Computed values

A Si vacancy (charge -2; 3.4 Å into the Si from the interface; nearest its centre are Si at 1.2 Å, Si at 2.1 Å and Si at 2.1 Å) in a stack of pseudomorphic Si0.5Ge0.5 on Si(001) was studied in PBEsol on HSE06 geometries (remark: atoms' shifts narrowly missed their lab check; one small model of the interface), where its defect-induced Si 2p core-level binding-energy shift without final-state effects, for an individual atom 1.2 Å from the defect centre equals 0.44 eV, its mean initial-state Si 2p core-level shift (CLS) in binding energy due to the defect for 2 atoms at 2.1 Å from its centre (lower in value of 2 inequivalent sets there) equals -0.57 eV, its initial-state Si 2p BE shift due to the defect for the atom with the higher of 2 distinct values 2.1 Å from its center equals -0.50 eV, its mean initial-state Si 2p core-level shift (CLS) in binding energy due to the defect for 2 atoms at 3.5 Å from its centre (lower in value of 2 inequivalent sets there) equals -0.54 eV, its initial-state Si 2p BE shift due to the defect for the atom with the higher of 2 distinct values 3.5 Å from its center equals -0.49 eV and its mean initial-state Si 2p core-level shift (CLS) in binding energy due to the defect for 2 atoms at 3.6 Å from its centre equals -0.27 eV. Within PBEsol on HSE06 geometries, an O vacancy with added F (charge +1; 0.5 Å into the amorphous HfO2 from the interface; nearest its centre are F at 0.0 Å, Si at 1.7 Å and O at 2.5 Å) in a stack of Si(001)–HfO2 interface (remark: atoms' shifts narrowly missed their lab check; one small model of the interface) is found to have a defect-induced Si 2p core-level binding-energy shift without final-state effects, for an individual atom 3.3 Å from the defect centre of 0.09 eV, a defect-induced O 1s core-level binding-energy shift without final-state effects, for an individual atom 3.3 Å from the defect centre of 0.20 eV, a defect-induced Si 2p core-level binding-energy shift without final-state effects, for an individual atom 3.4 Å from the defect centre of 0.12 eV, a defect-induced O 1s core-level binding-energy shift without final-state effects, for an individual atom 3.4 Å from the defect centre of 0.20 eV, a defect-induced Si 2p core-level binding-energy shift without final-state effects, for an individual atom 3.6 Å from the defect centre of 0.39 eV and a defect-induced Si 2p core-level binding-energy shift without final-state effects, for an individual atom 3.8 Å from the defect centre of 0.21 eV. A Si dangling bond (backed by one Ge, one O and one Si) with added F (charge 0; 0.2 Å into the Si0.75Ge0.25 from the Si0.75Ge0.25/SiO2 interface at the channel's upper face; nearest its centre are F at 0.8 Å, Si at 0.8 Å and O at 2.1 Å) in a stack of Si0.75Ge0.25(001) channel strained to Si with HfO2/SiO2 as gate dielectric was studied in PBEsol on HSE06 geometries (remark: atoms' shifts narrowly missed their lab check; one small model of the interface; the alloy is an ordered stand-in), where its defect-induced Si 2p core-level binding-energy shift without final-state effects, for an individual atom 0.8 Å from the defect centre equals 0.71 eV, its defect-induced O 1s core-level binding-energy shift without final-state effects, for an individual atom 2.1 Å from the defect centre equals 0.15 eV, its defect-induced Ge 2p core-level binding-energy shift without final-state effects, for an individual atom 2.6 Å from the defect centre equals 0.01 eV, its defect-induced Si 2p core-level binding-energy shift without final-state effects, for an individual atom 2.7 Å from the defect centre equals -0.01 eV, its defect-induced O 1s core-level binding-energy shift without final-state effects, for an individual atom 2.9 Å from the defect centre equals -0.11 eV and its defect-induced O 1s core-level binding-energy shift without final-state effects, for an individual atom 3.1 Å from the defect centre equals -0.09 eV. A Ge vacancy (charge 0; 6.3 Å into the Si0.75Ge0.25 from the interface; nearest its centre are Si at 2.0 Å, Si at 2.0 Å and Ge at 2.0 Å) in a stack of SiO2 on the (001) surface of Si0.75Ge0.25 constrained in plane to the silicon lattice was studied in PBEsol on HSE06 geometries (remark: atoms' shifts narrowly missed their lab check; one small model of the interface; the alloy is an ordered stand-in), where its defect-induced chemical shift of the silicon 2p binding energy (initial state, one atom, highest value among 3 environments at 3.9 Å from the defect centre) equals -0.01 eV and its defect-induced Si 2p core-level binding-energy shift without final-state effects, for an individual atom 4.3 Å from the defect centre equals -0.09 eV. Within PBEsol on HSE06 geometries, a Si dangling bond (backed by two Si and one O) (charge 0; spin moment 1 μB; 0.7 Å into the Si from the interface; nearest its centre are Si at 0.0 Å, O at 1.7 Å and Si at 2.3 Å) in a stack of Si(001)–HfSiO4 interface (remark: atoms' shifts narrowly missed their lab check; one small model of the interface) is found to have a defect-induced Si 2p core-level binding-energy shift without final-state effects, for an individual atom 4.0 Å from the defect centre of -0.02 eV and a mean initial-state O 1s core-level shift (CLS) in binding energy due to the defect for 2 atoms at 4.1 Å from its centre of -0.01 eV. Within PBEsol on HSE06 geometries, a Si vacancy with added 3 H (charge 0; spin moment 1 μB; 3.3 Å into the Si from the interface; nearest its centre are H at 1.1 Å, H at 1.2 Å and H at 1.2 Å) in a stack of SiO2 on (001) silicon (model 3) (remark: atoms' shifts narrowly missed their lab check; one small model of the interface) is found to have a defect-induced Si 2p core-level binding-energy shift without final-state effects, for an individual atom 2.5 Å from the defect centre of -0.27 eV, a defect-induced ΔEB(Si 2p) (initial state, one atom 2.6 Å from the defect center, lower of 2 distinct values there) of -0.28 eV, an initial-state Si 2p BE shift due to the defect for the atom with the higher of 2 distinct values 2.6 Å from its center of 0.07 eV, a defect-induced Si 2p core-level binding-energy shift without final-state effects, for an individual atom 2.7 Å from the defect centre of -0.34 eV, a defect-induced Si 2p core-level binding-energy shift without final-state effects, for an individual atom 3.6 Å from the defect centre of 0.01 eV and a defect-induced Si 2p core-level binding-energy shift without final-state effects, for an individual atom 3.8 Å from the defect centre of 0.04 eV. A Si dangling bond (backed by three N) with Sb in place of the Si (charge -2; 6.5 Å into the amorphous Si3N4 from the interface; nearest its centre are Sb at 0.0 Å, N at 2.1 Å and N at 2.2 Å) in a stack of SiO2 over Si3N4 was studied in PBEsol on HSE06 geometries (remark: atoms' shifts narrowly missed their lab check; one small model of the interface; the defect has rebonded away from its first site), where its change in Si 2p binding energy on introducing the defect (initial-state model, 2-atom average for the higher-valued of 2 kinds of site 3.1 Å from the defect centre) equals -0.94 eV, its defect-induced Si 2p core-level binding-energy shift without final-state effects, for an individual atom 3.2 Å from the defect centre equals -1.22 eV, its defect-induced N 1s core-level binding-energy shift without final-state effects, for an individual atom 3.3 Å from the defect centre equals -0.71 eV, its defect-induced N 1s core-level binding-energy shift without final-state effects, for an individual atom 3.4 Å from the defect centre equals -0.64 eV, its defect-induced Si 2p core-level binding-energy shift without final-state effects, for an individual atom 3.4 Å from the defect centre equals -0.78 eV and its defect-induced Si 2p core-level binding-energy shift without final-state effects, for an individual atom 3.5 Å from the defect centre equals -0.91 eV. Within PBEsol on HSE06 geometries, a Si dangling bond (backed by three Si) with added F (charge 0; 0.3 Å into the Si from the interface; nearest its centre are F at 0.8 Å, Si at 0.8 Å and Si at 2.7 Å) in a stack of Si(001)–Si2N2O interface (remark: atoms' shifts narrowly missed their lab check; one small model of the interface) is found to have a defect-induced Si 2p core-level binding-energy shift without final-state effects, for an individual atom 4.1 Å from the defect centre of 0.04 eV, a defect-induced N 1s core-level binding-energy shift without final-state effects, for an individual atom 4.1 Å from the defect centre of -0.04 eV, a defect-induced Si 2p core-level binding-energy shift without final-state effects, for an individual atom 4.2 Å from the defect centre of 0.01 eV and a defect-induced Si 2p core-level binding-energy shift without final-state effects, for an individual atom 4.3 Å from the defect centre of -0.08 eV. Within PBEsol on HSE06 geometries, an O vacancy (charge 0; 4.3 Å into the amorphous SiO2 from the interface at the C face (000-1) of 4H-SiC; nearest its centre are Si at 1.3 Å, Si at 1.3 Å and O at 2.3 Å) in a stack of SiO2 on the polar faces of 4H-SiC (remark: atoms' shifts narrowly missed their lab check; one small model of the interface) is found to have a defect-induced ΔEB(Si 2p) (initial state, one atom 1.3 Å from the defect center, lower of 2 distinct values there) of -0.11 eV, an initial-state Si 2p BE shift due to the defect for the atom with the higher of 2 distinct values 1.3 Å from its center of -0.04 eV, a defect-induced O 1s core-level binding-energy shift without final-state effects, for an individual atom 2.3 Å from the defect centre of 0.03 eV, a defect-induced ΔEB(O 1s) (initial state, one atom 2.4 Å from the defect center, lower of 2 distinct values there) of -0.04 eV, an initial-state O 1s BE shift due to the defect for the atom with the higher of 2 distinct values 2.4 Å from its center of 0.05 eV and a defect-induced O 1s core-level binding-energy shift without final-state effects, for an individual atom 2.5 Å from the defect centre of 0.00 eV.